Calculated properties

Ga1 Ti3 in Pmmn, (100) slab, 4.6 Å slab by DFT-r2SCAN → density of states within about 0.2 eV of the Fermi energy 1.599 states/eV per atom
La2 Rh1 in R-3m, (11-20) slab, 6.4 Å slab by DFT-PBEsol → density of states within about 0.2 eV of the Fermi energy 1.103 states/eV per atom
Ni3Sn-type La3Al by TM → density of states within about 0.2 eV of the Fermi energy 1.155 states/eV per atom
CrB-type LaGa, (100) slab, 8.9 Å slab by DFT-PBEsol → density of states within about 0.2 eV of the Fermi energy 0.952 states/eV per atom
Co1 Mn1 in Pmma, (100) slab, 11.6 Å slab by DFT (LDA) → density of states within about 0.2 eV of the Fermi energy 1.289 states/eV per atom
ordered ScTe0.5Se0.5 in R-3m, (11-20) slab, 13.8 Å slab by r²SCAN+D3(BJ) → density of states within about 0.2 eV of the Fermi energy 0.613 states/eV per atom
Mg3 Pt1 Si2 Y3 in P-62m by DFT-PBEsol → density of states within about 0.2 eV of the Fermi energy 0.416 states/eV per atom, Hill shear modulus 54.79 GPa, modulus of elasticity (Hill average) 134.5 GPa, C11 142.4 GPa, C12 39.20 GPa, C13 61.75 GPa
Cu1 In4 Pd2 in R-3m, (10-11) slab, 10.9 Å slab by r²SCAN+SOC → density of states within about 0.2 eV of the Fermi energy 0.370 states/eV per atom
hexagonal yttrium disilicide, (10-11) slab, 15.7 Å slab by r²SCAN+SOC → density of states within about 0.2 eV of the Fermi energy 0.496 states/eV per atom
Nb8Mn in I4/mmm, (100) surface, 19.3 Å film by r²SCAN+rVV10 → density of states within about 0.2 eV of the Fermi energy 1.030 states/eV per atom
Mn1 Nb1 Ru1 Ti1 in F-43m, (110) slab, 4.3 Å slab by DFT-r2SCAN (remark: doubtful) → density of states within about 0.2 eV of the Fermi energy 0.964 states/eV per atom, spin polarization around the Fermi energy -18.75 %, largest single-site spin moment (m_max) 3.720 μB
Au3 Cu1 Mg2 in Cmmm, (010) slab, 13.4 Å slab by DFT-r2SCAN → density of states within about 0.2 eV of the Fermi energy 0.301 states/eV per atom
Cu1 Pd2 Ta1 in I4/mmm, (100) slab, 3.8 Å slab by DFT-PBEsol → density of states within about 0.2 eV of the Fermi energy 1.234 states/eV per atom
Co1 Cu2 in P-6m2, (11-20) slab, 7.4 Å slab by HSEsol → density of states within about 0.2 eV of the Fermi energy 0.280 states/eV per atom, largest single-site spin moment (m_max) 2.149 μB
C1 Cu1 Nb2 S2 in P3m1, (11-20) slab, 6.6 Å slab by HSEsol → density of states within about 0.2 eV of the Fermi energy 0.136 states/eV per atom
C1 Mo1 S1 in Cmc21, (010) slab, 20.2 Å slab by DFT-r2SCAN → density of states within about 0.2 eV of the Fermi energy 0.396 states/eV per atom